{"compound": "I41md NbP(101)/Cm B4C(010) junction", "method": "r2SCAN+rVV10", "minimum distance across the interface d_min [Å]": 1.83, "interface dipole barrier [eV]": 0.16}
{"compound": "substitutional Sn on the Ge/Si site at the PtSi(110)/Si0.5Ge0.5(111) interface", "system": "impurity sheet density 1.25×10¹⁴ cm⁻²", "method": "DFT-r2SCAN", "remark": "the Fermi level reaches a band edge; an idealized interface; this method failed its lab check", "n-type Schottky barrier height [eV]": 0.67, "hole Schottky barrier height [eV]": -0.08}
{"compound": "largely disordered Cu3Sc electrode on Al2O3", "method": "DFT-r2SCAN", "remark": "a learned potential made the glass", "Φm of the separated electrode [eV]": 3.171, "rigid work of separation [J/m²]": 2.922}
{"compound": "interface of BiScO3 with LaAlxSc1−xO3 (x = 0.25) on a (001) GdScO3 substrate", "method": "a dielectric-dependent hybrid + spin-orbit coupling", "ΔEv (BiScO3 relative to LaAl0.25Sc0.75O3) [eV]": 0.904, "computed band gap of BiScO3 [eV]": 3.573, "computed band gap of LaAl0.25Sc0.75O3 [eV]": 6.298}
{"compound": "Ti0.8Ga0.2O1.9 on top of GaAs", "method": "r2SCAN with hybrid band edges", "remark": "a learned potential made the glass; this method failed its lab check", "CBO (Ti0.8Ga0.2O1.9 relative to GaAs) [eV]": 0.696, "VBO (hole barrier) [eV]": 2.906}
{"compound": "TiPt3 contact on CdSe(10-10)", "method": "DFT-r2SCAN", "interfacial energy [J/m²]": 1.01}
{"compound": "Os(10-10) contact to 1L MoSe2", "method": "r2SCAN+rVV10", "unrelaxed W_sep [J/m²]": 1.444, "interface distance d [Å]": 2.353, "WF of the contact [eV]": 5.169, "change in E_vac after adding the 2D layer [eV]": -0.586}
{"compound": "Fm-3m Pd(111)/R-3c Al2O3(0001) junction", "method": "r2SCAN+rVV10", "remark": "this method failed a lab check: work of separation", "interface separation energy [J/m²]": 1.62}